Simulation summary

linear response in PBEsol run on NiAsSe (P213) finished: λe-ph = 0.26
linear response in PBEsol run on Heusler Ni2ZrAl finished: λe-ph = 0.91
linear response in PBEsol run on Ir2Pt7B (P-6m2) finished: λe-ph = 0.49
linear response in PBEsol run on CaRh6As4 (P-6m2) finished: λe-ph = 0.44